{"compound": "(101)-oriented α-cristobalite SiO₂ with 4.9 × 10¹⁴ surface NH₂ groups/cm²", "system": "C atom (in C4H10AlO; bonded to 3 H and Al) of the adsorbed product of the step N-H* + AlMe2(OiPr) → N-AlMe(OiPr)* + CH4, surface coverage 0.61 nm⁻²", "method": "r²SCAN ΔSCF on r²SCAN+rVV10 geometries", "remark": "its lab check passed, but had no case like this; one of several forms of this termination; the surface is metastable, as it has a lower form; the product may have lower forms", "C 1s binding energy (referenced to the vacuum level of the adsorbate-free surface, calibrated to one measured line) [eV]": 287.85}